Calculated properties

With HSE12s, we obtain for Ca2Co2Cu (Immm, no. 71) (spin-parallel state) (remark: doubtful: the run may have ended in a false, metastable or unconverged electronic or spin state) a near-Fermi-level density of states (DOS, window half-width ≈ 0.4 eV) of 0.444 states/eV per atom, a spin polarisation in the vicinity of the Fermi level of -30.76 % and a largest local spin magnetic moment μ_spin of 1.895 Bohr magnetons.
Calculations on Nb2FeZn (P4/mmm, no. 123) with OFR2 yield a volume of 14.7 Å3/atom.
With DFT-PBEsol, we obtain for MoNi2Ga (P4/mmm) a bulk elastic modulus of 217 GPa.
With DFT-PBEsol, we obtain for MgBe3Se4 (P-43m, no. 215) (remark: without LO-TO splitting) a highest Γ-point phonon frequency of 540 cm^-1.
With DFT (r2SCAN), we obtain for MnGe4Se5 (Immm, no. 71) (remark: doubtful: the gap is so narrow that the bands may be inverted) a CBM effective mass of 0.09 m_0.
With DFT-PBEsol, we obtain for Ru2PtAl3 (P4/mmm) a near-Fermi-level density of states (DOS, window half-width ≈ 0.2 eV) of 0.492 states/eV per atom.
Calculations on RbCr5S8 (C2/m, no. 12) ((001) biaxial strain, ε_∥ = +1.5%, ε_⊥ = 0) with mTASK yield a net magnetization of 1.07 μB/atom.
Calculations on Ag2TeBr6 (R-3, no. 148) with HSE06+D3(BJ) yield an E_f of -0.58 eV/atom.